Calculated properties

B2 ZrZn(310) was studied in r2SCAN meta-GGA, where its work function equals 3.80 eV.
Within r²SCAN+rVV10, GeSiTe$_3$(10$\bar{1}$3) (P$\bar{3}$1m) is found to have a work function of 4.92 eV.